DFT results

| Formula | Symmetry | System | Method | Remark | Result |
|---|---|---|---|---|---|
| MgTl2SiSe4 | I-42m | (001) in-plane biaxial strain of +1% | CAM-B3LYP | - | calculated smallest direct gap 3.594 eV |
| Zr2AuGa | P4/mmm | - | DFT-r2SCAN | - | room-temperature resistivity 34 μΩ cm |
| Cu2HgSnTe4 | I-42m | - | DFT-r2SCAN | without LO-TO splitting | highest phonon wavenumber at q = 0 (without LO–TO splitting) 187 1/cm |
| Mg4Ag3In | P4/mmm | - | DFT-PBEsol | without LO-TO splitting | highest phonon wavenumber at q = 0 (without LO–TO splitting) 256 1/cm |